DFT results

zinc orthosilicate (space group I-42d), Be_Zn defect, site fraction 1/8 by r²SCAN -> energy of substitution -2.10 eV
V5Cr (space group Cmmm) by TM -> electronic DOS in a window of about ±0.2 eV centered on the Fermi energy 1.394 states/eV per atom
Ca2MgPd3Sb4 (space group P-4m2), Cd_Ca defect, site fraction 1/8 by r²SCAN+SOC (remark: doubtful: it includes the strain energy of another functional's geometry) -> energy of substitution 3.03 eV
Y2CS (space group R-3m), neutral V_S defect, 28-atom simulation cell, with respect to the elemental phases by PET-OMat-S (machine-learned potential) -> formation energy 4.05 eV
cadmium(II) telluride (space group Pnma), (001) face, film thickness 15.3 Å by PBEsol+D3(BJ) (remark: doubtful: it includes the strain energy of another functional's geometry) -> surface energy per unit area 0.35 J/m²
Hf12TiAl3 (space group P4/mmm) by r²SCAN -> electronic DOS in a window of about ±0.4 eV centered on the Fermi energy 0.932 states/eV per atom
anatase titanium(IV) oxide (space group I41/amd), P_O defect, site fraction 1/20 by r²SCAN -> net spin magnetic moment per cell 1 μB, largest on-site spin moment 0.445 μB
MnFe4Ni5 (space group P4/m) by BLYP (remark: doubtful: it includes the strain energy of another functional's geometry) -> formation energy per atom -0.05 eV/atom
Sr2MgAu (space group P4/mmm), (110) surface, 10.8 Å film by GGA-PBEsol -> electronic DOS in a window of about ±0.2 eV centered on the Fermi energy 0.760 states/eV per atom
TaSn (space group P213) by SevenNet-0 (machine-learned potential) -> volume 20.5 A^3/atom
Nb2MoSiGe (space group Pmc21) by r²SCAN -> formation energy per atom -0.46 eV/atom
corundum-type In2O3 (space group R-3c), (11-20) surface, 11.0 Å film by HSE -> mean nearest-neighbour distance 2.092 angstrom, film thickness (nucleus to nucleus) 10.41 angstrom, shortest nearest-neighbor distance 2.002 angstrom
CaY8 (space group I4/mmm) by BEEF-vdW (remark: doubtful: it includes the strain energy of another functional's geometry) -> formation energy per atom 0.07 eV/atom
Cs2KCdF6 (space group C2/m), neutral Cd_i defect, 30-atom simulation cell, with respect to the elemental phases by r²SCAN -> formation energy -4.45 eV
Cu6Zn5Ge (space group P2/m), neutral Cu vacancy (next to 4 Cu, 2 Ge and 6 Zn), 24-atom cell, from the pure elements by MACE-MPA-0 (machine-learned potential) -> formation energy 0.35 eV
Y2Pt6Si (space group R-3m), (0001) face, film thickness 5.8 Å by GGA-PBEsol -> surface energy per unit area 1.17 J/m²